Computed values

With DD-PBE0 on r²SCAN geometries, we obtain for an Cu atom inserted into amorphous Sc2O3 (q = 0 e, averaged over the simulation cells) (remark: not checked against measurements; a learned potential made the glass; charge or spin leaves the guest in some cells) a barrier to migrate 10 Å from its lowest site of 1.30 eV. With DFT-HSE06, we obtain for a Si_3≡C• defect near the interface of SiO2 on the polar faces of 4H-SiC (1.0 Å deep in 4H-SiC, interface 2, C-face (000-1) 4H-SiC/SiO2) (remark: one site in one model; one charge is only metastable; this method failed its lab check) a vertical level above valence band of 4H-SiC (charge +1 to 0) of 0.24 eV, a relaxation energy after the vertical transition (charge +1 to 0) of 0.43 eV and a mass-weighted displacement ΔQ between the charge states (+1/0) of 1.0 amu^½ Å. Calculations on a C atom (in C10H9Ru; bonded to H, 2 C and Ru; one of 6 alike) of reacted RuCp2 (split into C10H9Ru (on Al and Ru) and H (on Ru)) on pristine RuAl(110) (areal coverage of 1.00 per square nanometer) with r²SCAN ΔSCF on r²SCAN+rVV10 geometries (remark: not checked against measurements; other products may be lower) yield a core-level C 1s binding-energy shift (relative to C bonded to H, 2 C and Ru in gaseous RuCp2, after adding the adsorbate-free surface's work function) of -0.71 eV, an initial-state part of the C 1s shift (relative to C bonded to H, 2 C and Ru in gaseous RuCp2, after adding the adsorbate-free surface's work function) of 1.38 eV and a final-state (screening) part of the C 1s shift (relative to C bonded to H, 2 C and Ru in gaseous RuCp2, after adding the adsorbate-free surface's work function) of -2.09 eV. Calculations on an O atom (bonded to 4 Hf at 2.10 to 2.45 Å; 2.4 Å from the defect's centre; 2.5 Å into the monoclinic HfO2 from the interface) at an O vacancy (charge +1; spin moment 1 μB; 1.5 Å into the monoclinic HfO2 from the interface) in a stack of monoclinic HfO2(001)/amorphous SiO2 stack with HSE06 ΔSCF (remark: atoms' shifts narrowly missed their lab check; one small model of the interface; the mean of any spin-split line) yield a core-level O 1s binding-energy shift (relative to the same atom without the defect) of 0.52 eV. Calculations on gaseous Te(tBu)2 (name: bis(tert-butyl)tellurium) with binary-encounter-Bethe (BEB) theory on Hartree-Fock orbitals with an ωB97M-V threshold (remark: not checked against measurements) yield a total electron-impact ionization cross section at 8 eV of 0.284 Å², a total electron-impact ionization cross section at 10 eV of 1.24 Å², a total electron-impact ionization cross section at 12 eV of 2.58 Å², a total electron-impact ionization cross section at 15 eV of 4.98 Å², a total electron-impact ionization cross section at 20 eV of 10.8 Å² and a total electron-impact ionization cross section at 30 eV of 19.1 Å². With transition-state theory on RPBE//r²SCAN+rVV10, we obtain for the etch step (*Si)3Si(OH) + HF(g) → (*Si)3SiF + H2O(g) (HF replacing OH) on Si(111), with one OH on each top Si atom (in-plane supercell area: 1.15 nm2) (remark: r2SCAN+rVV10 missed its lab check on barriers) a log10 of the rate of crossing the barrier in s⁻¹ (from the gas at 1 Torr, per free site, 25 °C) of -9.0, a log10 of the rate of crossing the barrier in s⁻¹ (from the gas at 1 Torr, per free site, 250 °C) of -4.4, a log10 of the rate of crossing the barrier in s⁻¹ (from the gas at 1 Torr, per free site, 600 °C) of -1.9, a log10 of the rate constant of crossing the barrier in s⁻¹ (from the adsorbed state, 25 °C) of -4.4, a log10 of the rate constant of crossing the barrier in s⁻¹ (from the adsorbed state, 250 °C) of 2.8 and a log10 of the rate constant of crossing the barrier in s⁻¹ (from the adsorbed state, 600 °C) of 6.6. Calculations on a 3-atom Sn cluster on bare Ta-terminated θ-TaN(0001) (lowest in energy among the flat-lying isomers) with DFT-PBEsol yield a shortest Sn-Sn distance within the cluster of 3.12 Å, a shortest distance to a surface Ta atom of 2.89 Å, a net Bader charge on the cluster of -0.56 e, a net Hirshfeld spin moment on the cluster of 0.0 μB and an adhesion energy against the free cluster frozen in this shape (positive if bound) of 9.39 eV. With r²SCAN+rVV10, we obtain for the reaction Mg* + 2 F* + CH4(g) → Mg vacancy + MgF(CH3)(g) + HF(g) at a top Mg atom (originally bonded to 5 F) on MgF2(110) (in-plane supercell area: 1.58 nm2) (remark: this method missed its lab check on which materials etch) an overall reaction energy per atom removed of 8.26 eV. Calculations on (Mg, Ti)-codoped w-AlN with Mg on 12.5% and Ti on 12.5% of cation sites (fully relaxed, single Al36Mg6Ti6N48 SQS, single domain) with r²SCAN+rVV10 (remark: not checked against measurements) yield an elastic constant C11 of 349 GPa, an elastic constant C12 of 142 GPa, an elastic constant C13 of 119 GPa, an elastic constant C33 of 274 GPa and an elastic constant C44 of 108 GPa. With PBEsol + Boltzmann transport with a constant mean free path, we obtain for Ag2LiGe (Fm-3m) (r2SCAN-relaxed structure) (remark: the same calculation in r2SCAN missed its lab check) an ordinary weak-field Hall coefficient at 295 K (negative if electron-like) of 2.11 ×10⁻¹⁰ m³/C. Calculations on the reaction EtOH → OEt* + H* (by O-H scission; EtOH = ethanol) on amorphous HfO2 with 6.7×10¹⁴ OH/cm² (cell footprint 1.19 nm², gas pressure set to 10 Pa) with transition-state theory on optB88-vdW//r²SCAN+rVV10 (remark: r2SCAN+rVV10 missed its lab check on sticking probabilities; one patch of a glass that a learned potential made; the product can fall back, so it assumes a further step that takes 1 s; with estimated vibrations) yield a log10 of the net rate per site in s⁻¹, ignoring competing reactions (150 °C) of -1.8, a log10 of the net rate per site in s⁻¹, ignoring competing reactions (250 °C) of -3.8, a log10 of the net rate per site in s⁻¹, ignoring competing reactions (350 °C) of -5.3 and a log10 of the net rate per site in s⁻¹, ignoring competing reactions (450 °C) of -6.5. Calculations on HfCl4 adsorbed on a full inhibitor layer of trimethoxy(propyl)silane (bound by Si(nPr)(OMe)3 + H* → SiC5H13O2* + CH4O; 1.8 per nm²), less one molecule per cell, on TiN(111) ending in a complete oxygen layer at the would-be nitrogen sites, with every third O atom bonded to H (1.62 nm² periodic slab model) with rev-vdW-DF2//r²SCAN+rVV10 (remark: not checked against measurements) yield a molecular adsorption energy (negative if bound) of -1.30 eV. With r²SCAN+SOC, we obtain for Ni2Y (Fd-3m) (r2SCAN-relaxed structure) a product ρλ of resistivity and mean free path (constant mean free path) of 23.0 ×10⁻¹⁶ Ω m². With HSE06-D3(BJ)//r²SCAN+rVV10, we obtain for the reaction O-H* + O-AlEt2* → (O)2AlEt* + C2H6 (later ligand exchange; following O-H* + AlEt3 → O-AlEt2* + C2H6; the grafted Al is bonded to one O and one OH of the surface) on a-InGaZnO4 surface, OH coverage 6.9 nm⁻² (1.16 nm² simulation cell) (remark: not checked against measurements; one patch of a glass that a learned potential made; other bonds change too) a reaction energy (to the separated products) of 1.23 eV. With rev-vdW-DF2 with spin-orbit coupling, we obtain for a bilayer of α-In2Se3-type In2S3 (fourfold side down) in AbBcA BaAcB stacking (site letters run upward through the stack, cations lowercase and anions uppercase) (remark: not checked against measurements; rough, as the gap is nearly or fully closed; a layer's own planes slip at some shifts, so it may keep its form only by symmetry) a valence band maximum relative to the vacuum above (at 0.29 of the way from Γ to M) of -7.188 eV, a share of the valence band maximum on layer 1 from the bottom of 0.00 %, a share of the valence band maximum on layer 2 from the bottom of 100 %, a conduction band minimum relative to the vacuum above (at Γ) of -7.189 eV, a share of the conduction band minimum on layer 1 from the bottom of 90 % and a share of the conduction band minimum on layer 2 from the bottom of 10 %. Calculations on Cl at the Σ9 (114)[1-10] symmetric tilt grain boundary in fcc Rh (substituting on the most open Rh site, one solute atom per 1.23 nm²) with DFT-r2SCAN (remark: this method missed its lab check) yield a segregation energy from a substitutional site in bulk Rh (negative if bound) of -0.97 eV. With HSE06 on r²SCAN geometries, we obtain for an O atom (bonded to 2 In and 1 Ga; 3.56 Å from the defect) at interstitial H (charge -1; as a hydroxyl; nearest metals In at 2.6 Å, In at 2.7 Å, Ga at 2.8 Å, In at 2.8 Å and In at 3.0 Å) in amorphous In-Ga oxide (In:Ga = 1:1) (remark: such values missed their lab check; a learned potential made the glass; the structure isn't a minimum in HSE06; metals trap two of the electrons, and in HSE06 such forms are almost never as stable as charge +1; includes a lasting rearrangement of the glass) a quadrupole coupling C_Q of ¹⁷O of 5.04 MHz. With HSE06 on r²SCAN+rVV10 geometries, we obtain for a free-standing (112) film of 4 cation layers cut from tetragonal (P42/nmc) ZrO2 (indexed on a 3.6 × 3.6 × 5.2 Å cell, bare) (remark: not checked against measurements; the film left that phase as it relaxed, and what it became depends on the search) an excess energy per surface area (mean of both faces, relative to the crystal) of 1.294 J/m², an energy relative to the bulk monoclinic (P21/c) phase of 842.0 meV per cation and a magnitude of the difference between its faces' vacuum levels of 0.00 eV. With DFT-r2SCAN, we obtain for an extra Co atom in amorphous Si3N4 (charge +1, mean over cells) (remark: a learned potential made the glass; the guest binds to a flaw of the glass in some cells) a Bader charge of Co (at the start of migration) of 0.73 e, a net spin moment (at the start of migration) of 2 μB, a distance from Co to its nearest atom (at the start of migration) of 1.96 Å and a strain energy of the glass (at the start of migration) of 0.91 eV. With scalar-relativistic CCSD(T), we obtain for a two-atom system of uncharged Kr and Bi in free space (pair energy minus the sum of the isolated-atom energies, lowest state found) (remark: not checked against measurements) an interaction energy (1 Å apart) of 282.1 eV. With PBEsol on r²SCAN+rVV10 geometries, we obtain for a T-phase (P42/nmc) Hf0.5Zr0.5O2 (112) film with 10 layers of metal ions and vacuum on both sides (indexing cell: 3.6 × 3.6 × 5.2 Å, cation order: alternating Hf/Zr planes, adsorbates: none) (remark: not checked against measurements; it may have no barrier to the lower form; only metastable) a surface energy (mean of both faces) of 1.58 J/m2, an energy relative to the bulk monoclinic (P21/c) phase of 467.2 meV per cation and a magnitude of the difference between its faces' vacuum levels of 0.00 eV. With RPBE ΔSCF on r²SCAN+rVV10 geometries, we obtain for a Mo atom (bonded to O and 4 Cl, and to O of the surface) of intact adsorbed MoOCl4 on Ru(0001)-p(2×2)-O (θ = 1/4, hcp sites) (areal coverage of 0.99 per square nanometer) (remark: its lab check passed, but had no case like this; its calibration, in a metal, may not carry over; at best metastable, as a reacted form is lower; less sure for a transition metal in a compound) a core-level Mo 3d5/2 binding energy (from the Fermi level, calibrated to one measured line) of 229.51 eV. Calculations on a shorted capacitor of polar (Pca21) Hf0.5Zr0.5O2 (111) between Ru(0001) electrodes (6 cation planes thick, ordered alloy, hcp Ru strained to fit the film, abrupt single-domain model, polarization counted from cubic fluorite, with Ta in place of all the outermost cations and 1/2 O added for each outermost cation at its top interface, polarized toward the top interface) with TASK on r²SCAN+rVV10 geometries (remark: not checked against measurements; the film became distorted at an interface) yield a shift of the top interface's electron barrier from the stoichiometric interface's of -0.90 eV. Calculations on the reaction MoF6 → MoF5* + F* at a full inhibitor layer of acetic acid (bound by AcOH + OH* → C2H3O2* + H2O; 3.4 per nm²), less one molecule per cell, on amorphous SiO2 with 4.1 OH per nm² (1.45 nm² cell, gas at 10 Pa) with transition-state theory on HSE06-D3(BJ)//r²SCAN+rVV10 (remark: not checked against measurements; an unconfirmed saddle; one patch of a glass that a learned potential made; the slab has a lower form; with estimated vibrations) yield a log10 of the rate constant of the reaction from the adsorbed state in s⁻¹ (400 °C) of 3.4. Calculations on SiN* on Al/Co-terminated CoAl(110) with r²SCAN+rVV10//rev-vdW-DF2 (remark: the same calculation in rev-vdW-DF2 missed its lab check; the slab's lower magnetic state isn't used) yield a formation energy (against NH3(g), SiH4(g) and H2(g)) of -0.42 eV. With LC-ωPBE-D3(BJ)/SMD//B3LYP-D4, we obtain for SiF3(SiH3) + H2O → SiF3(OH) + SiH4 (in water) (1 M undissociated species in pure water, implicit solvent only) (remark: checked against only a few measurements) a Gibbs energy of reaction at 25 °C of -106.5 kJ/mol. With DFT-r2SCAN, we obtain for an O atom (bonded to 3 In; to 4 In without the defect; 3.86 Å from the defect) at interstitial H (charge -1; as a hydroxyl; nearest metals In at 2.6 Å, In at 2.7 Å, In at 2.8 Å, In at 2.9 Å and In at 2.9 Å) in am-In2O3 (remark: not checked against measurements; a learned potential made the glass; it may ionize in a larger cell; metals trap two of the electrons, and in HSE06 such forms are almost never as stable as charge +1; includes a lasting rearrangement of the glass; without the cell's charged background, about 0.2 eV higher per unit of positive charge; with the core hole its sign may differ) an initial-state O 1s binding-energy shift (relative to its element's mean in the defect-free film) of 0.36 eV and an initial-state O 1s binding-energy shift (relative to the same atom without the defect) of 0.34 eV. Calculations on a Zn atom (neighbours O at 1.79, 1.92 and 1.98 Å; nearest metal Zn at 2.58 Å; 2.53 Å from the defect) at an O vacancy (charge +2; the missing O was bonded to 4 Zn; nearest metals Zn at 2.4 Å, Zn at 2.5 Å, Zn at 2.5 Å, Zn at 2.6 Å and Zn at 2.8 Å) in non-crystalline In-Zn oxide of metal composition In:Zn = 1:3 with HSE06 on r²SCAN geometries (remark: such values missed their lab check; a learned potential made the glass) yield a quadrupole coupling C_Q of ⁶⁷Zn of 51.2 MHz and a field-gradient asymmetry η of 0.80. With r²SCAN on r²SCAN+rVV10 geometries, we obtain for the reaction Si-CH3 + H2 → Si-H + CH4 of one molecule with one Si-CH3 bond in porous organosilica glass (SiCOH) with Me/Si = 2/3 (simulation cell: Si27C18O45H54) (for one representative 1.83 Å Si–C bond, attacked Si coordinated by 3 O and 1 C, leaving C by 3 H and 1 Si, at 110°, 110° and 112° to the breaking bond) (remark: not checked against measurements; the glass is a bond-switching model) an energy of the molecule beside the bond before it reacts (relative to the free gas and the empty glass) of -0.02 eV. Calculations on Cl on Se's site in cristobalite-like GeSe2 (I-42d) (with the pure elements as reservoirs) with r²SCAN+rVV10 with HSE06 band edges (remark: not checked against measurements) yield a formation energy with Fermi level in mid gap of 0.05 eV and a most stable charge with Fermi level in mid gap of 1 e. With r²SCAN+rVV10//rev-vdW-DF2, we obtain for SiF3N(CH3)2 adspecies on the Si termination of NbSi2(10-12) (remark: the same calculation in rev-vdW-DF2 missed its lab check) an adsorption energy (negative if bound) of -0.62 eV and a formation energy (against CH4(g), NH3(g), SiH4(g), HF(g) and H2(g)) of -3.27 eV. Calculations on perovskite SrHfO3 with 1 Mg and 2 Ta both substituting for Hf per 8 formula units (most stable of the configurations tested, unstressed P-1 structure) with DFT-PBEsol (remark: not checked against measurements) yield a lowest zone-center optical phonon (40-atom cell, no LO-TO splitting) of 65 cm-1 and a highest zone-center optical phonon (40-atom cell, no LO-TO splitting) of 829 cm-1.